Computed values

Calculations on the $\mathrm{Va_{N}}^{0}$ defect (site 2 of 2) in β-trisilicon tetranitride (Si-rich limit, 28-atom supercell) with LDA yield a formation energy of 3.38 eV.

With PBEsol, we obtain for the $\mathrm{Va_{O}}^{0}$ defect (site 3 of 4) in Hf1 O8 Ti3 (#115) (48-atom cell, μ$_{i}$ = μ$_{i}$(pure element)) a formation energy of 5.92 eV.

With r2SCAN, we obtain for a neutral Ta vacancy (site 2 of 2) in Ta2Nb4C3 (Cm) (27-atom cell, from the pure elements) (remark: doubtful: it includes the strain energy of another functional's geometry) a formation energy of 4.90 eV.

Calculations on the $\mathrm{Va_{Zr}}^{0}$ defect in Nb1 O4 Zr1 (#115) (24-atom cell, μ$_{i}$ = μ$_{i}$(pure element)) with MACE-MPA-0 (machine-learned potential) yield a formation energy of 4.88 eV.

With vdW-DF-C09, we obtain for the $\mathrm{Va_{Ge}}^{0}$ defect in Ge1 Si7 (#8) (Ge-rich limit, 32-atom supercell) (remark: doubtful: it includes the strain energy of another functional's geometry) a formation energy of 2.70 eV.

Calculations on the $\mathrm{P_{Ga}}^{0}$ defect (site 5 of 6) in As3 Ga6 P2 Sb1 (#156) (36-atom cell, μ$_{i}$ = μ$_{i}$(pure element)) with LDA (remark: doubtful: it includes the strain energy of another functional's geometry) yield a formation energy of 2.23 eV.

With r2SCAN, we obtain for a neutral As-on-Al antisite (next to 4 As) in BAl3P2As2 (P3m1) (32-atom cell, from the pure elements) (remark: doubtful) a formation energy of 2.63 eV.

Calculations on the $\mathrm{Va_{W}}^{0}$ defect in C5 Mo3 W2 (#187) (40-atom cell, μ$_{i}$ = μ$_{i}$(pure element)) with PET-OMat-S (machine-learned potential) yield a formation energy of 5.62 eV.

With MACE-MPA-0+D3(BJ) (machine-learned potential), we obtain for the $\mathrm{Va_{Pb}}^{0}$ defect in Ba1 Ca2 O1 Pb1 (#123) (30-atom cell, μ$_{i}$ = μ$_{i}$(pure element)) a formation energy of 2.60 eV.

With PBE+D3(BJ), we obtain for the $\mathrm{Va_{Ti}}^{0}$ defect in TiS$_{3}$ (titanium trisulphide) (#11) (Ti-rich chemical potentials, 32 atoms per supercell, biaxial ε$_{∥}$ = -1% in (001)) a formation energy of 6.75 eV.

Calculations on a neutral Nb vacancy in NbC (P63/mmc) (36-atom cell, Nb-rich) with r2SCAN (remark: doubtful: it includes the strain energy of another functional's geometry) yield a formation energy of 5.10 eV.

With rSCAN, we obtain for a neutral Ir-on-La antisite in LaIrSi3 (I4mm) (25-atom cell, from the pure elements) (remark: doubtful: it includes the strain energy of another functional's geometry) a formation energy of 4.45 eV.

Calculations on a neutral Ge vacancy (site 2 of 2) in Ge2SSe (Cm) (36-atom cell, from the pure elements) with PBE (remark: doubtful: it includes the strain energy of another functional's geometry) yield a formation energy of 0.28 eV.

Calculations on the $\mathrm{Va_{O}}^{0}$ defect in hafnon (hafnium(IV) silicate) (36-atom cell, μ$_{i}$ = μ$_{i}$(pure element)) with PBE yield a formation energy of 5.62 eV.

With PET-OMAD-S (machine-learned potential), we obtain for a neutral Cs vacancy in Cs2HgGeCl6 (Amm2) (30-atom cell, from the pure elements) a formation energy of 4.01 eV.

Calculations on the $\mathrm{B_{i}}^{0}$ defect in YB$_{6}$ (yttrium hexaboride) (#221) (Y-rich limit, 28-atom supercell) with optB88-vdW (remark: doubtful: it includes the strain energy of another functional's geometry) yield a formation energy of 3.95 eV.

Calculations on the $\mathrm{Va_{O}}^{0}$ defect (next to 1 Nb and 1 Ta) in Nb1 O5 Ta1 (#26) (28-atom cell, μ$_{i}$ = μ$_{i}$(pure element)) with PBEsol yield a formation energy of 5.58 eV.

Calculations on the $\mathrm{H_{i}}^{0}$ defect in Al2 As1 Sb1 (#160) (28-atom cell, μ$_{i}$ = μ$_{i}$(pure element)) with r2SCAN+rVV10 (remark: doubtful: it includes the strain energy of another functional's geometry) yield a formation energy of 1.48 eV.

With WC, we obtain for the $\mathrm{Cu_{i}}^{0}$ defect in Li16 Nb1 O1 P8 Ta1 (#146) (27-atom cell, μ$_{i}$ = μ$_{i}$(pure element)) (remark: doubtful: it includes the strain energy of another functional's geometry) a formation energy of 0.89 eV.

Calculations on the $\mathrm{Te_{i}}^{0}$ defect in tellurium-I (27-atom cell, μ$_{i}$ = μ$_{i}$(pure element)) with PBE+D4 (remark: doubtful) yield a formation energy of 2.27 eV.

With PBE, we obtain for the $\mathrm{Va_{Se}}^{0}$ defect in CdSe (cadmium(II) selenide) (#225) (Cd-rich limit, 32-atom supercell) a formation energy of 0.24 eV.

With PBE, we obtain for the $\mathrm{Va_{Mg}}^{0}$ defect in spinel MgRh$_{2}$O$_{4}$ (#227) (28-atom cell, μ$_{i}$ = μ$_{i}$(pure element)) a formation energy of 4.53 eV.

With PBEsol, we obtain for the $\mathrm{Si_{Sn}}^{0}$ defect (site 2 of 2) in C2 Ge1 Si2 Sn1 (#156) (36-atom cell, μ$_{i}$ = μ$_{i}$(pure element)) (remark: doubtful: it includes the strain energy of another functional's geometry) a formation energy of -1.44 eV.

With PBEsol, we obtain for the $\mathrm{Va_{Sb}}^{0}$ defect in Au5 Sb1 (#155) (Sb-rich limit, 24-atom supercell) a formation energy of 0.69 eV.